According to r²SCAN ΔSCF, a Be substitutional on Ga paired with a H interstitial (Be_Ga–H_i) in CuAu-type In0.5Ga0.5As (In and Ga in alternate (001) planes (the real alloy is mostly random), charge 0, atom: Be with 3 As at 2.22 to 2.25 Å, part of the defect) (remark: such values missed their lab check, which had only other elements; one k-point can split like atoms by about 0.3 eV; functionals differ on Be's initial-state shifts) has an initial-state Be 1s binding-energy shift with respect to the Be_Ga defect with charge -1 of 0.43 eV and a Be 1s XPS shift due to final-state effects (referenced to beryllium substituting for gallium in the -1 charge state) of 0.16 eV.
According to r²SCAN ΔSCF, B on Be's site next to a vacancy of O in wurtzite BeO (P63mc) (charge +1, atom: Be with 3 O at 1.61 to 1.63 Å, 1.7 Å from the defect) (remark: such values missed their lab check, which had only other elements; functionals differ on Be's initial-state shifts) has a Be 1s initial-state CLS vs. defect-free bulk of 0.96 eV and a final-state contribution to the Be 1s core-level shift relative to the perfect crystal of -0.50 eV.